Calculated properties

WB3P5 in P63mc, no spin; r²SCAN; compression modulus: 165 GPa
Rb2NaAu3Bi2 in C2/m; HSE06; theoretical band-gap energy: 1.0 eV
NiTiAs2O6 in R3; r2SCAN+rVV10; formation enthalpy: -1.9 eV/atom
CoHf4P in P321; r²SCAN; formation enthalpy: -0.5 eV/atom
Ti5Ca2O12 in P-1; r²SCAN; cell volume per atom: 11 A^3/atom
Rb2ReI6 in Fm-3m; r2SCAN with spin-orbit coupling in second variation; r2SCAN orbital moment on the atom with the largest magnetic moment: -0.013 Bohr magnetons
Al4GaCo2 in Cmcm; r²SCAN; ρ_calc: 5.20 g/cm3; signed distance to the hull of all other phases (positive above): 23 meV/atom; atomization energy per atom: 4.16 eV/atom
AlSb2Se2Br5 in P-1; r2SCAN+D4; magnetization M: 0.0 Bohr magnetons per atom
Rb2Sr(O2)2 in I-42d, start: r²SCAN; GW (G0W0@r2SCAN); theoretical band-gap energy: 5.3 eV
In2BaPo4 in I422, start: r²SCAN; G0W0@r2SCAN; minimum direct G0W0 band gap (r2SCAN starting point): 1.64 eV; smallest vertical gap minus band gap by single-shot GW on r2SCAN orbitals: 0.54 eV
Ni3Ba2F12 in P-1; r2SCAN+U; theoretical Eg (direct): 0.60 eV
RuI2F4 in C2/m; r2SCAN+rVV10; theoretical band-gap energy: 1.1 eV